{"compound": "monoclinic GaAl3N4", "space_group": "No. 8", "system": "-2.25% biaxial strain in the (001) plane, other dimensions held", "method": "GGA-PBEsol", "hole mass (harmonic mean over directions) [m_e]": 0.683, "energy relative to the unstrained cell [meV/atom]": 16.96, "mean in-plane stress, positive in tension [GPa]": -11.64}
{"compound": "trigonal ScCu2GaO4", "space_group": "No. 164", "system": "+3% biaxial strain in the (0001) plane", "method": "GGA-PBE", "remark": "doubtful", "hole mass (harmonic mean over directions) [m_e]": 3.091, "energy relative to the unstrained cell [meV/atom]": 14.70}
{"compound": "Li2CaI4", "space_group": "P-42m", "method": "GGA-PBEsol", "remark": "doubtful", "hole mass (harmonic mean over directions) [m_e]": 1.449}
{"compound": "trigonal ScBN2", "space_group": "No. 156", "method": "GGA-PBEsol", "hole mass (harmonic mean over directions) [m_e]": 1.088}